Simulation summary

Within DFT (PBEsol), CsHS (P21/m) (-0.5% biaxial strain in the (010) plane) is found to have a static dielectric constant of 11. NbW4TiC6 (No. 187) was studied in rMS-RPBEl, where its magnetic moment per atom equals 0.0 Bohr magnetons per atom. Within r2SCAN meta-GGA, SrScAgS3 (No. 63) is found to have a calculated lowest direct band-gap energy E_dir of 1.810 eV. LiCu2SbS4 (I-4) was studied in DFT (PBEsol), where its lowest Γ-point phonon frequency excluding acoustic modes (imaginary reported as negative) equals 73.76 1/cm.